{"formula": "Be2HgZn3S6", "sg": "P3m1, No. 156", "xc": "GGA-PBEsol", "ΔHf [eV/atom]": -0.75}
{"formula": "NbWSe3Te", "sg": "P3m1", "case": "+2.25% biaxial strain in the (0001) plane, other dimensions held", "xc": "optB88-vdW", "density of states within about 0.2 eV of the Fermi energy [states/eV per atom]": 0.573}
{"formula": "ordered Sn0.5Si0.5O2", "sg": "Pc, No. 7", "case": "+2% biaxial strain in the (001) plane, other dimensions held", "xc": "r²SCAN", "nearest-neighbor distance averaged over all atoms [Å]": 1.734, "minimum first-shell coordination distance d_min of Sn [Å]": 1.923, "maximum distance from Sn to its first-shell neighbors [Å]": 2.183}
{"formula": "Co4VZrSi4", "sg": "C2/m, No. 12", "xc": "GGA-PBE", "net magnetic moment μ [μB/atom]": 0.09}